## wurtzite CdS (P63mc), +0.5% [1-100] uniaxial strain
DD-r²SCANH results
theoretical E_gap: 2.53 eV
experiment: unstrained CdS (wurtzite, P63mc): band gap 2.42 eV (at Γ)